Simulation summary

one CO<sub>2</sub> molecule on free-standing monolayer h-BN with a 13-atom hole (the three rings about one B) whose 9 rim atoms each carry one H, permeation TS
functional: HSE06-D3(BJ) on r²SCAN+rVV10 geometries
calculated band gap at Γ for a periodic sheet of 92 atoms: 5.34 eV